DFT results

According to HISS, rhombohedral Lu$_{2}$C (space group R$\bar{3}$m) has an incompressibility of 82 GPa.
At the PBEsol level, cubic IrV$_{7}$ (space group Im$\bar{3}$m) shows an incompressibility of 230 GPa.